## PtAl₇ intermetallic (Pmmm, #47)
MACE-MPA-0 (machine-learned potential) results
remark: without LO-TO splitting
highest phonon wavenumber at q = 0 (without LO–TO splitting): 321 cm-1

## Li2CuBi (Fm-3m), at 4 GPa
PET-MAD-S 1.6 (machine-learned potential) results
remark: without LO-TO splitting
highest phonon wavenumber at q = 0 (without LO–TO splitting): 368 cm-1

## Ru2CoNiSi8 (P4mm)
PET-OMat-S (machine-learned potential) results
remark: without LO-TO splitting
highest phonon wavenumber at q = 0 (without LO–TO splitting): 363 cm-1

## cubic lead zirconium oxide (Pm3̄m, #221)
DFT-PBEsol results
remark: without LO-TO splitting
highest phonon wavenumber at q = 0 (without LO–TO splitting): 552 cm-1

## strontium metaplumbate (SrPbO₃) (P3m1, #156)
MACE-MPA-0 (machine-learned potential) results
remark: without LO-TO splitting
highest phonon wavenumber at q = 0 (without LO–TO splitting): 488 cm-1

## W₃MoS₈ (tungsten molybdenum sulfide) (P6̄m2, #187), -0.5% uniaxial strain along [1-100]
CHGNet 0.3.0+D3(BJ) (machine-learned potential) results
remark: without LO-TO splitting
highest phonon wavenumber at q = 0 (without LO–TO splitting): 424 cm-1

## PbSiGe2 (P3m1)
PET-MAD-S 1.6 (machine-learned potential) results
remark: without LO-TO splitting
highest phonon wavenumber at q = 0 (without LO–TO splitting): 362 cm-1

## titanium monosilicide (TiSi) (Cmmm, #65)
PET-OMAD-S (machine-learned potential) results
remark: without LO-TO splitting
highest phonon wavenumber at q = 0 (without LO–TO splitting): 368 cm-1